First-principles data

## monoclinic Tm$_{3}$O$_{4}$F in C2/m
DFT-r2SCAN results
heat of formation: -4.07 eV atom⁻¹